First-principles data

tetragonal TaBO4 (I41/a), (100) facet by r2SCAN → surface energy per unit area 0.7 J/m^2
hexagonal Ta4PtZn2 (P6222), (10-12) facet by r2SCAN → surface energy per unit area 2.5 J/m^2